Task: estimate the r²SCAN result for Fe$_{2}$Ga$_{2}$Ge$_{3}$ [#12].
Answer: largest atom-resolved magnetic moment 2.77 μ_B, magnetization 0.48 T and magnitude of the spin polarisation of the Fermi-level density of states 33 %

Task: estimate the r2SCAN+rVV10 result for Sn$_{2}$VO$_{3}$(BO$_{3}$) [#2].
Answer: volume per atom 11.8 Å^3/atom